At the DFT-PBEsol level, the (001) surface of Pt5Ni7 (C2/m) (11.0 Å film) shows a work function of 5.27 eV.
According to r2SCAN+SOC, hexagonal AuZn5(10-10) surface (P-62m, No. 189) (t_film = 8.2 Å) (remark: doubtful: it includes the strain energy of another functional's geometry) has a surface energy of 0.97 J/m².
At the DFT-HSE06 level, o-hafnium oxide (Pca21, No. 29) shows a theoretical widest gap near the Fermi level of 6.084 eV and a theoretical gap between filled and empty levels of 6.084 eV. In experiments on HfO2 (phase not stated), the band gap is 6.0 eV.
At the HLE16 level, a neutral Pd vacancy in a sheet of Pd2Se3 (20-atom cell) (remark: doubtful) shows a work function of 6.69 eV.